{"compound": "rhombohedral Ni3In2Se2", "space_group": "R-3m, rhombohedral", "method": "r2SCAN", "calculated band gap [eV]": 0.00}
{"compound": "rhombohedral CuSc2O", "space_group": "R3m, rhombohedral", "system": "under biaxial strain of +3% in the (0001) plane", "method": "r2SCAN-L", "calculated band gap [eV]": 0.00}